r²SCAN gives silicon substituting for copper at the coincidence interface between Al-terminated θ-CuAl2(001) and Ta-terminated WC-type TaN(0001) (lowest-energy site, one solute atom per 1.08 nm², 3:15 surface unit cell match, twist angle 15°, TaN strain 0.1% and -3.7%) (remark: an idealized interface, with no sites tried inside the TaN) a shortest Si-Cu distance from the solute of 2.36 angstrom, a shortest Si-Al distance from the solute of 2.53 angstrom, an atoms-in-molecules (AIM) charge of the Si solute atom of -1.68 e and a silicon solute atomic volume from Voronoi analysis of 15.1 Å³.